Simulation summary

| Compound | Space group | Case | Theory | Remark | Result |
|---|---|---|---|---|---|
| transition state of the gas-phase reaction Mo(MeCp)(CO)(NO) + Si(NH2)(OSiH3)3 → MoH(NHSi(OSiH3)3)(MeCp)(CO)(NO) | - | singlet path; second reactant: a molecular model of an amino group on oxide; surface modeled: silicon oxynitride | ωB97X-D3(BJ) | - | absolute frequency of the imaginary mode 1207 1/cm; C–H bond length (additional bond between the reactants) 1.76 Å; Mayer bond order (MBO) of the additional C–H bond linking the reactants 0.20; q_Hirshfeld (first reactant fragment) 0.20 e |
| bare θ-TaN(0001), ending in Ta | - | ordered monolayer of the carboxylic acid C9H18O2 (R-COOH → RCOO* + ½ H2, R = octyl), 3.84 molecules per nm², 2 per cell | BEEF-vdW on rev-vdW-DF2 geometries | not checked against measurements; the uncoated surface has a lower, rebuilt form; a carboxylate has bent over, and binds through its carbon too | SAM formation energy per molecule vs the unfunctionalized surface and gas-phase precursor (negative if exothermic) -3.14 eV |
| cubic scandium nitride (ScN) | Fm-3m | in tension along [100], other stresses relaxed | r²SCAN | - | transverse strain ε_⊥ orthogonal to [010] and the load under an applied tensile strain of 1% -0.2 %; transverse strain ε_⊥ orthogonal to [010] and the load under an applied tensile strain of 2.5% -0.5 % |
| oxygen-vacancy–hydrogen complex near the interface of o-Hf0.5Zr0.5O2(100) grown on a-SiO2 | - | 1.9 Å into the amorphous SiO2 from interface 1 | r²SCAN | one site in one model; the passivant doesn't stay bonded at the defect; a nearby site is lower; a lower state of another sort isn't counted; the same calculation in HSE06 missed its lab check | ε(+3/+1) − E_VBM (orthorhombic Hf0.5Zr0.5O2) 0.84 eV |
| amorphous indium-zinc oxide (5:1 In:Zn) | - | O atom (bonded to 4 In at 2.10 to 2.35 Å), defect-free, quenched sample 6 | HSE06 on r2SCAN geometries | such values missed their lab check; a learned potential made the glass | ¹⁷O quadrupolar coupling constant C_Q 1.59 MHz |
| one chlorine atom adsorbed on a 1T-phase SnS2 monolayer | - | - | transition-state theory on rev-vdW-DF2 | the same calculation in r2SCAN+rVV10 missed its lab check on barriers; the prefactor is assumed, and may be tenfold off | site-to-site jump frequency per path along the easiest direction at 25 °C 2.4e+07 s⁻¹; site-to-site jump frequency per path along the easiest direction at 100 °C 3.7e+08 s⁻¹; site-to-site jump frequency per path along the easiest direction at 250 °C 9e+09 s⁻¹; site-to-site jump frequency per path along the easiest direction at 400 °C 5.6e+10 s⁻¹ |
| ordered Hf0.5Zr0.5O2 | Pc | (F_O + La_Hf) complex, polar orthorhombic phase, Hf and Zr in alternate (001) planes, charge +1, spin 1/2, on the O site with 1 Hf and 2 Zr at a mean 2.11 Å, about C1 symmetry, nucleus: O with 1 O at 2.07 Å, 2 Hf at 2.20 to 2.25 Å and 2 Zr at 2.21 to 2.35 Å, 2.07 Å from the atom with the most spin | PBEsol on HSE06 geometries | a lower, rearranged state exists | ¹⁷O isotropic hyperfine coupling constant -48.0 MHz; A_dip(¹⁷O) (A∥ = A_iso + 2A_dip) -57.4 MHz; ¹⁷O C_Q -5.28 MHz; ∫(ρ↑ − ρ↓) dV over the atom's Voronoi cell 0.362 electrons |
| polar orthorhombic (Pca21) ZrO2 with Be on 3.12% of the cation sites and compensating vacancies on 1.56% of the O sites | - | (001) film at +2% biaxial strain, one quasi-random Zr31BeO63 cell | r2SCAN+rVV10 | - | average polar anion displacement relative to the fluorite structure 0.234 Å |
| monoclinic HfO2(010) between TiN(001) electrodes with 7.5 more O per nm² | - | Ti atom (bonded to 5 N at 2.06 to 2.14 Å and 1 O at 2.10 Å; bonded to the added O; 2.3 Å into the electrode from the electrode's outer plane) at interstitial O (0.3 Å into the electrode from the electrode's outer plane) in a stack | r²SCAN | one small model of the interface; includes a wider rearrangement of the stack; atoms move off their sites | titanium net charge from Bader partitioning of the ground-state density 1.96 e |
| zinc oxide (ZnO) | - | point defect Pd_Zn, charge +1, 3 unpaired electrons, no free-carrier scattering, 1e20 defects/cm³ | r2SCAN + T-matrix and Boltzmann transport | this method missed its lab check on dopants that give free carriers; the defect's scattering is probably a little low; leaves out scattering by the defect's spin or reorientation | mean phonon relaxation rate due to defect scattering at 1.5 THz 8.4 ns⁻¹; mean phonon relaxation rate due to defect scattering at 2 THz 100 ns⁻¹; mean phonon relaxation rate due to defect scattering at 3 THz 40 ns⁻¹; mean phonon relaxation rate due to defect scattering at 4 THz 39 ns⁻¹ |
| clean (111) surface of platinum | - | surface Pt atom (bonded to 9 Pt, and to Cl of the adsorbate; level with the adsorbate-free surface's top heavy atom; one of 5 alike) beside the adsorbed product of the step MoOCl4 → MoOCl3* + Cl*, coverage 0.94 per nm² | PBEsol ΔSCF on r2SCAN+rVV10 geometries | its lab check passed, but had no case like this; the program warned about the relaxation's electronic state; the product may have lower forms | Pt 4f7/2 binding energy (referenced to the Fermi level, calibrated to one measured line) 70.94 eV; Pt 4f7/2 relative binding energy (substrate line set to zero) -0.12 eV |
| m-zirconia | - | (Mg_Zr + Ti_Zr) complex, charge -1, spin 1/2, about C1 symmetry, nucleus: O with 3 Zr at 2.06 to 2.22 Å, 2.62 Å from the atom with the most spin | HSE | this charge is never the stable one | ¹⁷O isotropic hyperfine coupling constant -15.2 MHz; A_dip(¹⁷O) (A∥ = A_iso + 2A_dip) -11.5 MHz; ∫(ρ↑ − ρ↓) dV over the atom's Voronoi cell 0.065 electrons; s-orbital spin population in the atom's PAW sphere 0.002 electrons; integrated p spin density inside the atomic PAW sphere 0.059 electrons |
| α-cristobalite SiO2(101) with 4.9 single silanols per nm² | - | band of the bend of OH bonded to Si (mixed with the bend of OH bonded to Hf and Si; one mode per cell) at the reacting site after the step Hf-O-H* + Ti(OMe)4 → Hf-O-Ti(OMe)3* + MeOH (earlier: HfCl4 binds at O-H and loses Cl as HCl, then H2O replaces the grafted group's Cl with OH, releasing HCl (three times)), 1.6 nm² cell | rev-vdW-DF2 | such values missed their lab check in r2SCAN+rVV10; the product may have lower forms | wave number (harmonic) 1059 1/cm |
| lone S atom on free-standing monolayer h-BN with a four-atom defect hole consisting of one N site and its three neighbouring sites | - | - | r2SCAN+rVV10 | not checked against measurements; roughly relaxed, and needn't be a minimum or a saddle | energy relative to the gas-phase atom at the neck of the widest pore -2.77 eV |
| β-Si3N4(0001) with 6.0 NH2 and 6.0 NH per nm² | - | band of the scissor of NH2 bonded to Si (one mode per cell) at the reacting site before the step N-H* + SiHCl3 → N-SiHCl2* + HCl, 1.5 nm² cell | r2SCAN+rVV10 | such values missed their lab check in r2SCAN+rVV10 | wave number (harmonic) 1528 1/cm; ν̃_harm with H replaced by ²H 1146 1/cm |
| SiO2 on 4H-SiC(1-100) | - | C atom (bonded to 1 C at 1.49 Å and 3 Si at 1.95 to 2.00 Å; bonded to the added C; 1.1 Å into the 4H-SiC from the interface) at interstitial C (charge +2; 0.9 Å into the 4H-SiC from the interface) in a stack | HSE06 ΔSCF | atoms' shifts narrowly missed their lab check; one small model of the interface; includes a wider rearrangement of the stack; atoms move off their sites | C 1s binding energy minus its average over interior sites of the 4H-SiC without the defect 2.37 eV |
| RuCl2(CO)3* + Al* → RuCl(CO)3* + AlCl* on Al-terminated RuAl(100) with an Al precoverage of 14.9 per nm² | - | 1.61 nm² cell | optB88-vdW//rev-vdW-DF2 | the same calculation in rev-vdW-DF2 missed its lab check on clean surfaces' barriers; the surface itself rearranges; the layer is metastable; no saddle was found on the path; the clean surface's cell may differ in width | highest energy along the proposed pathway minus the clean-surface value, both relative to the gas phase -0.24 eV |
| Si(100)(2×1) with 0.5 ML OH and 0.5 ML H paired on each dimer, with OH confined to one side of the row | - | Si atom (bonded to 2 H, and to O of the surface) of intact adsorbed SiH2, coverage 0.85 per nm² | PBEsol ΔSCF on r2SCAN+rVV10 geometries | not checked against measurements; the surface is metastable, as it has a lower form; at best metastable, as a reacted form is lower | Si 2p3/2 XPS peak shift in binding energy, referenced to Si with 2 bonded H neighbours in SiH2 vapour -3.96 eV |
| gallium nitride (GaN) | - | (As_N + P_N) complex, charge 0, C1 symmetry, local vibrational mode: the 2nd highest of 3, in a phonon gap | RPBE at r2SCAN's lattice | its lab check passed, but had no case like this | wave number within the harmonic approximation 475 1/cm |
| the reaction Ni(CH2CHCH2)2* → Ni(CH2CHCH2)* + CH2CHCH2* on Si-terminated NiSi2(111) precovered with 15.6 Ni per nm² | - | 1.15 nm² cell | harmonic transition-state theory on r2SCAN+rVV10//rev-vdW-DF2 | the same calculation in rev-vdW-DF2 missed its lab check on clean surfaces' barriers; an earlier saddle may be higher | log10 of the reverse rate constant in s⁻¹ at 300 °C, per site at unit coverages 10.7; log10 of the reaction probability per gas-surface collision at 300 °C 0.0 |
| hydroxylated α-phase Al2O3(0001) at 15.3 bridging OH per nm² | - | reaction O-H* + (O)2Zr(C5H5)(NMe2)* → (O)3Zr(C5H5)* + HNMe2 (later ligand exchange; following O-H* + ZrCp(NMe2)3 → O-Zr(C5H5)(NMe2)2* + HNMe2 and then O-H* + O-Zr(C5H5)(NMe2)2* → (O)2Zr(C5H5)(NMe2)* + HNMe2; the grafted Zr is bonded to three O of the surface), 1.37 nm² cell | r2SCAN+rVV10 | the proton has already passed before the step; the saddle may be that of another motion; the starting fragment isn't quite the equation's | change in outward dipole moment per cell from the initial surface to the transition state -0.07 e Å; Hirshfeld charge at the TS geometry of the Zr atom taking part in the reaction 1.02 e; Hirshfeld charge at the TS geometry of the N atom taking part in the reaction -0.14 e |
| dissociation of Si2Cl6* into SiCl2SiCl3* and Cl* on the Si-terminated C54 TiSi2(111) surface precovered with 5.1 I atoms/nm² | - | 1.36 nm² cell | optB88-vdW//rev-vdW-DF2 | the same calculation in rev-vdW-DF2 missed its lab check on clean surfaces' barriers; the layer rearranges into a higher form than its reference, and a lower one may exist; only an estimate, as no saddle converged; it binds differently on the clean surface | change in transition-state energy from the clean surface, with both energies relative to the gas 1.81 eV |
| wurtzite Al0.67Sc0.33N(0001) capacitor with short-circuited Pt(111) electrodes | - | 8 cation planes thick, ordered alloy with zigzag chains of the rarer cation, fcc Pt strained to fit the film, abrupt single-domain model, with 1 N removed and 1 O added for each outermost cation at its top interface, polarized away from the top interface, planes counted from the interface that the polarization points away from | r2SCAN+rVV10 | not checked against measurements | average cation charge from Bader analysis in cation layer 1 2.29 e; average cation charge from Bader analysis in cation layer 2 2.23 e; average cation charge from Bader analysis in cation layer 3 2.22 e; average cation charge from Bader analysis in cation layer 4 2.23 e; average cation charge from Bader analysis in cation layer 5 2.23 e; average cation charge from Bader analysis in cation layer 6 2.23 e |
| monoclinic CuAl | C2/m | Cl randomly substituted for Cu, 6.0 per 100 lattice sites, or 12% of the Cu sites, atoms at rest, averaged over directions | r2SCAN + Kubo-Greenwood on PBEsol geometries | the lattice partly rebuilt itself on relaxing | residual electrical resistivity 106 μΩ cm; ρ_res/c (c = defect concentration) 18 μΩ cm per % of sites |
| amorphous gallium-zinc oxide (1:5 Ga:Zn) | - | O atom (bonded to 4 Zn; 3.10 Å from the defect) at an O vacancy holding two H (charge 0; as two H on metals; the missing O was bonded to 2 Ga and 1 Zn; nearest metals Ga at 1.8 Å, Zn at 2.0 Å, Ga at 2.8 Å, Zn at 3.2 Å and Zn at 3.3 Å) | HSE06 on r2SCAN geometries | such values missed their lab check; a learned potential made the glass; includes a lasting rearrangement of the glass; the sign means little, as η is near 1 | ¹⁷O quadrupolar coupling constant C_Q -2.89 MHz |
| amorphous indium-gallium oxide (2:1 In:Ga) | - | O atom (bonded to 2 In and 1 Ga; to 3 In and 1 Ga without the defect; 2.83 Å from the defect) at an O vacancy holding one H (charge +1; as H on metal; the missing O was bonded to 1 In and 2 Ga; nearest metals In at 1.6 Å, Ga at 1.9 Å, Ga at 3.2 Å, In at 3.2 Å and Ga at 3.3 Å) | LAK on r2SCAN geometries | such values missed their lab check; a learned potential made the glass; includes a lasting rearrangement of the glass | ¹⁷O quadrupolar coupling constant C_Q 4.69 MHz |
| amorphous In-Zn oxide (In:Zn = 1:5) | - | O atom (bonded to 3 In and 1 Zn; 2.94 Å from the defect) at an O vacancy holding two H (charge 0; as two H on metals; the missing O was bonded to 2 In and 2 Zn; nearest metals Zn at 1.9 Å, In at 2.2 Å, In at 2.5 Å, Zn at 2.7 Å and Zn at 3.6 Å) | r²SCAN | not checked against measurements; a learned potential made the glass; with the core hole its sign may differ | O 1s XPS binding energy shift (initial-state approximation) referenced to the mean of all O sites in the defect-free film 0.41 eV; initial-state oxygen 1s core-electron binding energy minus that of the same atom without the defect 0.08 eV |
| (0001) face of bare rhenium | - | ordered monolayer of the thiol C6H6S (R-SH → RS* + ½ H2, R = phenyl), 3.81 molecules per nm², 2 per cell | r2SCAN+rVV10 on rev-vdW-DF2 geometries | this kind of calculation missed its lab check; such changes were mostly too negative; a ring has leant over, and binds through its carbons | ΔWF upon coating -1.73 eV |
| gaseous SnMeF3 | - | name: trifluoro(methyl)tin | binary-encounter-Bethe (BEB) theory on G0W0 levels//ωB97X-D3(BJ) | this method missed its lab check | peak value of the total electron ionisation cross-section Q_ion 9.34 Å² |
| clean Si0.5Ge0.5(100)-p(2×2) with buckled dimers | - | etch step SOCl2(g) → Cl (on 1 Si) + SOCl (on 1 Ge) (SOCl2 breaking its S-Cl bond), 1.22 nm² cell | r2SCAN+rVV10 | one random arrangement of the alloy | Δμ_⊥ per cell (initial surface → adsorbed products, outward positive) -0.22 e Å |
| MgZn3Se4 | P-43m | Cr on Zn's site, an ordered alloy | HSE | less sure for a partly filled d or f shell; the host's gap may be too narrow; this method missed its lab check | trap level E_t − E_v (+1/0) 0.59 eV; donor ionization energy (+1/0) 2.05 eV; acceptor ionization energy (0/-1) 2.33 eV; trap depth E_c − E_t (0/-1) 0.31 eV |
| tetragonal (P42/nmc) Hf0.5Zr0.5O2 with Ba on 3.12% of the cation sites and compensating vacancies on 1.56% of the O sites | - | clamped to the polar phase's (001) plane at +1% biaxial strain, in its own lowest orientation, one quasi-random Zr16Hf15BaO63 cell | DFT-LDA | the same calculation in r2SCAN+rVV10 missed its lab check; the tetragonal cell is distorted, and is tetragonal only on average | ΔE relative to the polar Pca2_1 film 54.7 meV per formula unit |